Computed values

Compound; Space group; Functional; Result; lab value
C9H15NO7; P21; r2SCAN+rVV10 shifted to the HSE06 gap; "n∞ 1.67; high-frequency dielectric constant 2.80; index of refraction at 589 nm 1.70; long-wavelength Δn 0.202; birefringence at 589 nm 0.225; constringence 31"; -
Mn2ScTaO6; P21/c; r2SCAN+U shifted to the HSE06 gap; "n∞ 2.11; high-frequency dielectric constant 4.45; index of refraction at 589 nm 2.16; long-wavelength Δn 0.033; birefringence at 589 nm 0.036; constringence 29"; -
Cs2SnS4; C2/m; r2SCAN+rVV10 shifted to the HSE06 gap; "n∞ 2.03; high-frequency dielectric constant 4.11; index of refraction at 589 nm 2.12; long-wavelength Δn 0.212; birefringence at 589 nm 0.232; constringence 15"; -
RbHgCl3; C2/m; r2SCAN+rVV10 shifted to the HSE06 gap; "n∞ 1.76; high-frequency dielectric constant 3.11; index of refraction at 589 nm 1.81; long-wavelength Δn 0.133; birefringence at 589 nm 0.149; constringence 25"; -
C6H6N4S2; P21/c; r2SCAN+rVV10 shifted to the HSE06 gap; "n∞ 1.98; high-frequency dielectric constant 3.92; index of refraction at 589 nm 2.07; long-wavelength Δn 0.439; birefringence at 589 nm 0.552; constringence 13"; -
Fr2ThF6; P-62m; r2SCAN shifted to the HSE06 gap; "n∞ 1.59; high-frequency dielectric constant 2.53; index of refraction at 589 nm 1.60; long-wavelength Δn 0.016; birefringence at 589 nm 0.017; constringence 82"; -
Fr2NaAs; P63/mmc; r2SCAN+rVV10 shifted to the HSE06 gap; "n∞ 2.92; high-frequency dielectric constant 8.52; index of refraction at 589 nm 3.00; long-wavelength Δn 0.184; birefringence at 589 nm 1.239; energy at which direct absorption first reaches 1 per micrometre 0.57 eV"; -
Li2Sn3Br8; C2/m; r2SCAN+rVV10 shifted to the HSE06 gap; "n∞ 2.14; high-frequency dielectric constant 4.60; index of refraction at 589 nm 2.26; long-wavelength Δn 0.033; birefringence at 589 nm 0.036; constringence 13"; -
KTbSiS4; P21; r2SCAN+rVV10 shifted to the HSE06 gap; "n∞ 2.16; high-frequency dielectric constant 4.66; index of refraction at 589 nm 2.24; long-wavelength Δn 0.081; birefringence at 589 nm 0.096; constringence 21"; -
C4H5BrN2S; Pca21; r2SCAN+rVV10 shifted to the HSE06 gap; "n∞ 1.90; high-frequency dielectric constant 3.60; index of refraction at 589 nm 2.00; long-wavelength Δn 0.263; birefringence at 589 nm 0.321; constringence 9.4"; -
Cs3NaZn2F8; P-3m1; r2SCAN shifted to the HSE06 gap; "n∞ 1.47; high-frequency dielectric constant 2.15; index of refraction at 589 nm 1.48; long-wavelength Δn 0.012; birefringence at 589 nm 0.012; constringence 84"; -
NaTaTeO6; P-31c; r2SCAN shifted to the HSE06 gap; "n∞ 1.88; high-frequency dielectric constant 3.52; index of refraction at 589 nm 1.91; long-wavelength Δn 0.157; birefringence at 589 nm 0.173; constringence 33"; -
CsBiFeCl6; C2; r2SCAN+U+rVV10 shifted to the HSE06 gap; "n∞ 1.79; high-frequency dielectric constant 3.21; index of refraction at 589 nm 1.84; long-wavelength Δn 0.039; birefringence at 589 nm 0.046; constringence 24"; -
Rb3AcNp2Te6; C2/m; r2SCAN+rVV10 shifted to the HSE06 gap; "n∞ 2.39; high-frequency dielectric constant 5.70; index of refraction at 589 nm 2.78; long-wavelength Δn 0.228; birefringence at 589 nm 0.687; energy at which direct absorption first reaches 1 per micrometre 2.14 eV"; -
Tl2PmSmSe4; P2/m; r2SCAN+rVV10 shifted to the HSE06 gap; "n∞ 2.74; high-frequency dielectric constant 7.48; index of refraction at 589 nm 3.00; long-wavelength Δn 0.053; birefringence at 589 nm 0.069; energy at which direct absorption first reaches 1 per micrometre 2.69 eV"; -
LiRuCl2F4; P-421m; r2SCAN+rVV10 shifted to the HSE06 gap; "n∞ 2.15; high-frequency dielectric constant 4.62; index of refraction at 589 nm 2.59; long-wavelength Δn 0.032; birefringence at 589 nm 0.255; energy at which direct absorption first reaches 1 per micrometre 2.21 eV"; -
Rb2LaAcSe4; P2/m; r2SCAN+rVV10 shifted to the HSE06 gap; "n∞ 2.19; high-frequency dielectric constant 4.81; index of refraction at 589 nm 2.32; long-wavelength Δn 0.108; birefringence at 589 nm 0.142; constringence 12"; -
Rb2TlMo3F12; C2/m; r2SCAN+U shifted to the HSE06 gap; "n∞ 1.58; high-frequency dielectric constant 2.49; index of refraction at 589 nm 1.60; long-wavelength Δn 0.034; birefringence at 589 nm 0.034; constringence 37"; -
Ba4CaMo3O12; Immm; r2SCAN+U shifted to the HSE06 gap; "n∞ 2.48; high-frequency dielectric constant 6.13; index of refraction at 589 nm 2.20; long-wavelength Δn 0.047; birefringence at 589 nm 0.784; energy at which direct absorption first reaches 1 per micrometre 1.53 eV"; -
AgPtGaO4; Imma; r2SCAN shifted to the HSE06 gap; "n∞ 2.41; high-frequency dielectric constant 5.79; index of refraction at 589 nm 2.59; long-wavelength Δn 0.172; birefringence at 589 nm 0.193; energy at which direct absorption first reaches 1 per micrometre 2.68 eV"; -
Tl3AgI5; P-62c; r2SCAN+rVV10 shifted to the HSE06 gap; "n∞ 2.82; high-frequency dielectric constant 7.93; long-wavelength Δn 0.927; birefringence at 589 nm 0.222; energy at which direct absorption first reaches 1 per micrometre 1.69 eV; calculated absorption onset energy minus bandgap 0.20 eV"; -
K2CuH2F8; P21/c; r2SCAN shifted to the HSE06 gap; "n∞ 1.59; high-frequency dielectric constant 2.53; index of refraction at 589 nm 1.66; long-wavelength Δn 0.060; birefringence at 589 nm 0.060; energy at which direct absorption first reaches 1 per micrometre 2.64 eV"; -
CaCTeO5; Pbca; r2SCAN shifted to the HSE06 gap; "n∞ 1.87; high-frequency dielectric constant 3.49; index of refraction at 589 nm 1.90; long-wavelength Δn 0.090; birefringence at 589 nm 0.098; constringence 37"; refractive index 1.79 (mroseite, at 589 nm, least principal value)
CeBr3Cl; Imma; r2SCAN+rVV10 shifted to the HSE06 gap; "n∞ 2.09; high-frequency dielectric constant 4.38; index of refraction at 589 nm 2.40; long-wavelength Δn 0.372; birefringence at 589 nm 0.492; energy at which direct absorption first reaches 1 per micrometre 2.17 eV"; -